When monoclinic Tl2AcPuS4 (#10) is calculated with r²SCAN+rVV10, the magnetic moment per atom is 0.6 μB/atom. We ran r2SCAN on V3FeRu (C2/m) and found that its magnetic moment per atom is 0.3 μB/atom. When monoclinic Sc3MgN (#6) is calculated with r2SCAN, the magnetic moment per atom is 0.0 μB/atom. We ran r²SCAN+U+rVV10 on triclinic C2H9FeNO7P2 (#2) and found that its magnetic moment per atom is 0.0 μB/atom. When monoclinic FrMnF4·2H2O (#15) is calculated with r²SCAN+U, the magnetic moment per atom is 0.3 μB/atom. We ran r2SCAN on cubic Sc12Ni6Zn (#204) and found that its magnetic moment per atom is 0.1 μB/atom. When cubic Tl4CaPu3O12 (#229) is calculated with r²SCAN+U, the magnetic moment per atom is 0.3 μB/atom. When V5P3 (P63/mcm) is calculated with r2SCAN, the magnetic moment per atom is 0.0 μB/atom. When hexagonal Fe7Ge4 (#187) is calculated with r2SCAN, the magnetic moment per atom is 1.5 μB/atom. When tetragonal FeCo2Ir (#123) is calculated with r2SCAN, the magnetic moment per atom is 1.9 μB/atom. When hexagonal La5Si3O13 (#176) is calculated with r2SCAN, the magnetic moment per atom is 0.0 μB/atom. When monoclinic CdPtBr5 (#15) is calculated with r²SCAN+rVV10, the magnetic moment per atom is 0.0 μB/atom.